DFT results

HSE06 hybrid DFT gives Sn on Si's site next to interstitial Fe in diamond cubic Si [Fd-3m] (charge +1, spin 3/2, about C2v symmetry, nucleus: Si with 4 Si at 2.35 to 2.36 Å, 4.77 Å from the atom with the most spin, mean of 2 alike) (remark: the isotropic part lacks core polarization) an isotropic hyperfine interaction with the ²⁹Si nucleus of 2.68 MHz and an anisotropic ²⁹Si hyperfine constant b (A∥ = a + 2b) of -0.07 MHz.